With HSE06, we obtain for a 2D sheet of ordered SiAs₀.₅P₀.₅ (biaxial in-plane strain ε = +4%) a theoretical smallest direct gap of 2.177 eV. Calculations on ordered Mg₀.₇₅Zn₀.₂₅O (space group P4/mmm, no. 123) (-1.5% [001] uniaxial strain) with HSE06@PBE yield a theoretical smallest direct gap of 5.718 eV. Calculations on a sheet of Al4TeSSe2 with HSE06@PBE yield a theoretical smallest direct gap of 2.175 eV. With RPBE, we obtain for ordered Al₀.₇₅In₀.₂₅P (space group P4̄3m, no. 215) (in the unit cell of InGa₃P₄) a theoretical smallest direct gap of 1.819 eV. With HSE06, we obtain for AgBF4 (space group Cmcm) a theoretical smallest direct gap of 5.356 eV. With r²SCAN, we obtain for Sr₂AlNbO₆ (space group P4/mmm, no. 123) (-0.75% [100] uniaxial strain) a theoretical smallest direct gap of 1.428 eV. With LDA, we obtain for CdSnBr₄ (space group C2/m, no. 12) a theoretical smallest direct gap of 2.591 eV. With HSE06@PBE, we obtain for BeCdSi₂P₄ (space group I4̄, no. 82) (pressurized to 12 GPa) a theoretical smallest direct gap of 1.878 eV.